{"formula": "decomposition of N2H4* into NH2NH* and H* over Ru(0001) with MeCp preadsorbed at 1.9 × 10¹⁴ cm⁻²", "case": "slab cell with a surface area of 1.59 nm²", "xc": "harmonic transition-state theory on RPBE//rev-vdW-DF2", "log10(kf/s⁻¹) at 200 °C": 5.3, "log10(kf/s⁻¹) at 300 °C": 6.6, "log10(kf/s⁻¹) at 400 °C": 7.5, "log10 of the reverse rate constant in s⁻¹ at 300 °C, per site at unit coverages": 2.4}